Computed values

Within HSE06 ΔSCF on r2SCAN+rVV10 geometries, a surface Ti atom (bonded to 5 O, and to O of the adsorbate; 1.0 Å below the adsorbate-free surface's top heavy atom) beside the adsorbed product of the step H2O → OH* + H* (H2O dissociates at a bond to H) on bare (110) surface of rutile TiO$_2$ (coverage 0.87 per nm²) (remark: the product may have lower forms; less sure, as electrons probably drifted into a level that the hole pulls down; less sure for a transition metal in a compound) is found to have a titanium 2p3/2 core-electron binding energy shift (ΔCEBE) from the same level in the substrate of 0.29 eV.